Simulation summary

## m-HfO2, rhenium-for-hafnium substitution, charge +2, spin 1/2, about C1 symmetry, nucleus: O with 1 Re at 1.98 Å and 2 Hf at 2.11 to 2.12 Å, 1.98 Å from the atom with the most spin
PBEsol on HSE06 geometries results
isotropic hyperfine interaction with the oxygen-17 nucleus: -0.19 MHz
anisotropic part b of the ¹⁷O hyperfine interaction (A∥ = a_iso + 2b): -4.54 MHz
¹⁷O nuclear quadrupole coupling e²Qq/h: -4.19 MHz
spin-up minus spin-down electron count in the atom's Voronoi cell: 0.028 electrons

## amorphous In2O3, O atom (bonded to 4 In; 2.62 Å from the defect) at interstitial H (charge +1; as a hydroxyl; nearest metals In at 2.6 Å, In at 2.6 Å, In at 2.6 Å, In at 2.7 Å and In at 2.8 Å)
HSE06 on r²SCAN geometries results
remark: such values missed their lab check; a learned potential made the glass
¹⁷O QCC (C_Q): -3.09 MHz

## amorphous indium gallium oxide with an atomic In:Ga ratio of 2:1, O atom (neighbours In at 2.08 Å (which has 5 O), In at 2.11 Å (5 O), In at 2.18 Å (6 O); 2.24 Å from the defect) at an O vacancy (charge +2; the missing O was bonded to 3 In; nearest metals In at 2.2 Å, In at 2.3 Å, In at 2.5 Å, In at 3.4 Å and In at 3.4 Å), spectral broadening 1 eV, measured ZnO peak used as the energy calibration standard
r²SCAN with half a core hole results
remark: not checked against measurements; a learned potential made the glass
cross section at the 1st of 3 maxima in the O K-edge NEXAFS spectrum: 1.31 Mb
X-ray absorption cross-section σ at the 2nd of 3 O K-edge peaks: 0.85 Mb
O K-edge NEXAFS cross section at the 3rd of 3 maxima: 0.69 Mb

## amorphous phase of In-Ga-Zn-O with 1:3:6 cation stoichiometry, Zn atom (with a share of the trapped electrons; neighbours O at 1.93, 2.06 and 2.09 Å; nearest metal Ga at 2.47 Å; 1.67 Å from the defect) at an O vacancy holding one H (charge -1; as H on metal; the missing O was bonded to 1 Ga and 3 Zn; nearest metals Zn at 1.7 Å, Ga at 1.8 Å, Zn at 2.1 Å, Zn at 2.1 Å and Ga at 3.4 Å)
HSE06 ΔSCF on r²SCAN geometries results
remark: not checked against measurements; a learned potential made the glass; it may ionize in a larger cell; metals trap two of the electrons, and in HSE06 such forms are almost never as stable as charge +1; without the cell's charged background, about 0.2 eV higher per unit of positive charge
zinc 2p core-level binding energy minus its mean value in the film without defects: -0.29 eV

## h-BN, pair made of a magnesium-for-boron substitution and antisite nitrogen on the boron sublattice, -1 charge state, lattice parameters fixed at experimental values
DFT-r2SCAN results
atoms-in-molecules (AIM) charge of one nitrogen atom 3.0 Å from the defect's center: -1.53 e
mean Bader charge per atom for 2 B atoms lying 3.1 Å from the defect center: 2.21 e
atoms-in-molecules (AIM) charge of one nitrogen atom 3.2 Å from the defect's center: -2.28 e
atoms-in-molecules (AIM) charge of one boron atom 3.4 Å from the defect's center: 2.21 e
atoms-in-molecules (AIM) charge of one boron atom 3.5 Å from the defect's center: 2.21 e
atoms-in-molecules (AIM) charge of one boron atom 3.6 Å from the defect's center: 2.21 e

## water-induced Si–Si bond scission in the SiH(SiH3)2-SiH3 cluster model of silicon in aqueous solution, in neat water with 6 additional explicit waters, associative route
PBE0-D3(BJ)/SMD//B3LYP-D4 results
remark: this method missed its lab check
ΔGRC relative to isolated reactants (T = 25 °C): 19.1 kJ/mol
Gibbs energy of the addition intermediate at 25 °C measured from the isolated reactants: 99.0 kJ/mol
Gibbs energy ΔG of the second TS (silicon–silicon bond cleavage and hydrogen transfer) relative to the separate reactants at 25 °C: 131.9 kJ/mol
relative Gibbs energy of the post-reaction complex (25 °C, separated reactants as zero): -13.3 kJ/mol

## cubic Y2O3 (Ia-3), Si on Y's site next to interstitial H, charge +1, spin 1/2, on the Y site with 6 O at a mean 2.28 Å, about C1 symmetry, nucleus: O with 1 Si at 1.67 Å and 3 Y at 2.36 to 2.54 Å, 1.67 Å from the atom with the most spin
DFT-HSE06 results
remark: this charge is never the stable one
smallest-magnitude principal value of the ¹⁷O hyperfine tensor: -42.2 MHz
¹⁷O A-tensor eigenvalue of intermediate magnitude: -42.8 MHz
¹⁷O HFC principal value Aii (greatest in magnitude): -73.7 MHz
core correction A1c to the ¹⁷O Fermi-contact hyperfine coupling: 7.58 MHz

## CH3CCHNCH3* dissociating to CH3NCHCCH2* + H* on Al/Cu-terminated θ-CuAl2(101)
optB88-vdW//rev-vdW-DF2 results
remark: the same calculation in rev-vdW-DF2 missed its lab check; the surface itself rearranges
activation energy (Ea) relative to the adsorbed reactant state: 1.32 eV

## gaseous MnS, name: manganese monosulfide
binary-encounter-Bethe (BEB) theory on Hartree-Fock orbitals with an ωB97M-V threshold results
remark: not checked against measurements; its ionization threshold is unsure
⟨σ_ion v⟩ for Maxwellian electrons at kT_e = 2 eV: 9.9e-16 m³/s

## 4H-CSi, pair made of a sulfur-for-carbon substitution and a fluorine interstitial, 4H polytype, charge 0, spin 1/2, on the hexagonal site of C, about Cs symmetry, nucleus: C with 4 Si at 1.88 to 1.89 Å, 3.55 Å from the atom with the most spin, mean of 2 alike
DD-PBE0 on HSE06 geometries results
remark: probably depends on the cell's size; a mean over unlike nuclei or directions
isotropic ¹³C hyperfine coupling constant: 28.3 MHz
¹³C anisotropic hyperfine parameter b (A∥ = a + 2b): 0.14 MHz
spin-up minus spin-down electron count in the atom's Voronoi cell: 0.005 electrons

## the aqueous cleavage of the Ge-Cl bond of Ge(OH)3-Cl by H3PO4, 3 further explicit waters, etchant at 1 mol/L, associative path
r²SCAN-D4/SMD//B3LYP-D4 results
remark: this method missed its lab check
ΔG of the first intermediate (adduct) vs. separated reactants at 25 °C: -8.8 kJ/mol

## hydroxylated anatase TiO2 (001) facet with 4.7 singly coordinated OH groups per nm², F atom (bonded to Mo, and to Ti of the surface; F-Mo 2.06 Å, F-surface Ti 2.07 Å) of intact adsorbed MoF6, adsorption density 0.78 nm⁻²
PBEsol ΔSCF on r²SCAN+rVV10 geometries results
remark: not checked against measurements; the real surface's full reconstruction is left out; at best metastable, as a reacted form is lower
F 1s BE shift (reference: F attached to Mo in MoF6 vapor): -2.60 eV

## tetragonal (P42/nmc) ZrO2 with Mg on 6.25% of the cation sites and Ta on 12.5% of the cation sites, stress-free, one quasi-random Zr26Ta4Mg2O64 cell
r²SCAN+rVV10 results
remark: this method missed its lab check
total energy difference with respect to the polar Pca2_1 polymorph: 24.9 meV per formula unit

## W self-diffusion along the coincidence interface of W(110) with Al-terminated α-Al2O3(0001), matched at 11:4 surface cells, rotated by 7.1°, Al2O3 strained by 3% and -3.4%
DFT-PBEsol results
remark: the same calculation in r2SCAN missed its lab check; an idealized interface; the cell's two interfaces act on each other across the thin layer
energy required to form a W vacancy: 1.44 eV

## Mo-site Fe next to a S-site O in an unsupported 2H-MoS2 monolayer
DFT-HSE06 results
remark: such sites, shapes and spins missed their lab check
spin magnetic moment per supercell, charge state -2: 4 μB
nearest-neighbour Fe–O distance in charge state -2: 2.09 Å
Bader charge of Fe for the defect in charge state -2: 1.29 e
nearest-neighbour O–Mo distance in charge state -2: 1.98 Å
Bader charge of O for the defect in charge state -2: -1.10 e

## fluorinated rutile SnO2(110), with 4.7 terminal F and 4.7 bridging F per nm², Mo atom (in Cl2MoO2; bonded to 2 O and 2 Cl, and to 2 F of the surface) of reacted MoO2Cl2 (turned into Cl2FMoO2 (with F from the slab, on F and Sn)), coverage 0.78 per nm²
r²SCAN ΔSCF on r²SCAN+rVV10 geometries results
remark: its lab check passed, but had no case like this; its calibration, in a metal, may not carry over; other products may be lower; functionals disagree widely; less sure for a transition metal in a compound
Mo 3d5/2 core ionization energy (relative to the vacuum level of the surface with no adsorbate, calibrated using one experimental peak): 239.40 eV

## wurtzite ZnO (P63mc), Pd on Zn's site, in its lowest form at each charge
DFT-HSE06 results
remark: not checked against measurements
lowest diagonal component of the elastic dipole tensor in its principal axes, for charge state +1 and a Fermi level at the valence band edge (positive if it swells the crystal): 5.3 eV
intermediate principal value of the elastic dipole tensor (positive = expansive) for charge state +1, Fermi level at the VBM: 6.7 eV
largest eigenvalue of the defect force-dipole tensor at charge +1, with the Fermi level at the valence band edge (positive when the defect expands the lattice): 6.7 eV

## step Ir(acac)3* → Ir(CH3C(O)CC(CH3)O)(acac)2* + H* on the (211) face of iridium precovered by 2.2 Si atoms per nm², 1.82 nm² cell, acac: acetylacetonate
r²SCAN+rVV10//rev-vdW-DF2 results
remark: the same calculation in rev-vdW-DF2 missed its lab check on clean surfaces' barriers; the barrier may be far too high, as the path may not begin at the reactant's lowest pose
activation energy (Ea) relative to the adsorbed reactant state: 0.88 eV
TS energy vs. gas-phase reactant: -2.84 eV

## aqueous conversion of [Hf(C4H4O4)(OH)2(H2O)2] (octahedral, singlet, ligand bound by 2 carboxyl O) to [Hf(C4H5O4)(OH)3(H2O)2] (octahedral, singlet, ligand bound by 1 carboxyl O, protonated at carboxyl O), balanced by liquid water; ligand, in any protonation state: succinate
PBE0-D3(BJ)/SMD//B3LYP-D4 with no outer waters results
remark: not checked against measurements
standard Gibbs energy difference (products − reactants) at 25 °C: 10.4 kJ/mol

## amorphous phase of In-Ga-Zn-O with 5:1:6 cation stoichiometry, Zn atom (bonded to 5 O at 2.02 to 2.35 Å), pristine structure from quench run 5
LAK on r²SCAN geometries results
remark: such values missed their lab check; a learned potential made the glass; the sign means little, as η is near 1
C_Q (e²qQ/h) of ⁶⁷Zn: -14.2 MHz

## uncovered, distorted (100) face of TaN in its cubic phase, C atom (bonded to H, 2 C and Co; one of 4 alike) of intact adsorbed CoCp2, adsorption density 0.65 nm⁻²
r²SCAN ΔSCF on r²SCAN+rVV10 geometries results
remark: not checked against measurements; the thin slab distorts; the surface is metastable, as it has a lower form; partly dissociated, with a bond stretched by over 18%; the slab is probably too thin, so it may be 0.4 eV off
work-function-corrected C 1s binding energy shift vs. C with 4 bonded H neighbours in CH4 vapour (Φ of the adsorbate-free surface added): -3.34 eV
C 1s binding-energy shift excluding final-state relaxation, with the pre-adsorption surface work function added (reference: C bonded to 4 H in gas-phase CH4): 0.86 eV
final-state (FS) term of the C 1s CLS (ref. C bound to 4 H in CH4 gas, adsorbate-free surface WF added): -4.20 eV

## reaction of H3PO4 with Al(OH)F(H2O)–NHAl(OH)2(H2O) (model compound for AlN) that cleaves the Al–N linkage in aqueous solution, plus 3 explicit H2O, etchant conc. 1 M, route beginning with attachment of the incoming group to the metal
r²SCAN-D4/SMD//B3LYP-D4 results
remark: this method missed its lab check; rough, as its top isn't a saddle; the metal has fewer neighbors than in many solids, so may react far more easily than its film; the metal may hold too few waters; ωB97M-V's barriers on metals are below measured ones; forms with a further bridge, which can be much lower, were left out
Gibbs energy of activation at 25 °C taken as the largest increase from the reactants or any preceding minimum: 60.5 kJ/mol
log10 k (Eyring, per bond, k in s⁻¹, 25 °C, 1 M etchant): 2.2

## amorphous In-Zn oxide (In:Zn = 5:1), O atom (bonded to 2 In and 2 Zn; 2.89 Å from the defect) at an O vacancy holding one H (charge +1; as H on metal; the missing O was bonded to 3 In; nearest metals In at 2.0 Å, In at 2.3 Å, In at 2.3 Å, Zn at 3.0 Å and In at 3.4 Å)
DFT-r2SCAN results
remark: not checked against measurements; a learned potential made the glass; without the cell's charged background, about 0.2 eV higher per unit of positive charge; with the core hole its sign may differ
O 1s binding energy shift without final-state effects, relative to the O average in the defect-free film: -0.06 eV
O 1s binding energy shift in the initial-state approximation, relative to the same atom without the defect: 0.12 eV

## OH/NH-terminated β-Si3N4(0001) (6.0 OH/nm², 6.0 NH/nm²), etch step (*N)Si(OH)3 + H2O(g) → *NH + Si(OH)4(g) (H2O breaking the last Si-N back bond, with a neighbouring group of the surface as the proton's relay; once the site has reacted with 2 H2O), in-plane cell area of 1.50 nm²
rev-vdW-DF2//r²SCAN+rVV10 results
remark: r2SCAN+rVV10 missed its lab check on barriers; the reference surface relaxed to a lower form; the surface is metastable, as it has a lower form
activation energy Ea with respect to the adsorbed reactant state: 1.65 eV
ETS (relative to separated reactants): 1.02 eV
reverse activation barrier with respect to the adsorbed final state: 1.71 eV